{"compound": "YGaH6", "space_group": "R-3m", "system": "fixed YRhH6 cell", "method": "rSCAN", "computed bandgap [eV]": 0.00}